DFT results

* (101) surface of α-cristobalite SiO2 with 4.9 F/nm², ligand transfer F* + PCl3 → Cl* + PFCl2, which hands Cl to a top Si atom (originally bonded to 3 O and 1 F), lateral cell area of 1.63 nm²: transition-state theory on r²SCAN+rVV10 (remark: this method missed its lab check on barriers) base-10 logarithm of the forward rate per unoccupied site in s⁻¹, from the gas at 1 Torr, 150 °C -21.4, base-10 logarithm of the forward rate per unoccupied site in s⁻¹, from the gas at 1 Torr, 250 °C -17.1, base-10 logarithm of the forward rate per unoccupied site in s⁻¹, from the gas at 1 Torr, 350 °C -14.1, log10 of the rate constant (s⁻¹) from the adsorbed state at 150 °C -13.8, log10 of the rate constant (s⁻¹) from the adsorbed state at 250 °C -8.9, log10 of the rate constant (s⁻¹) from the adsorbed state at 350 °C -5.6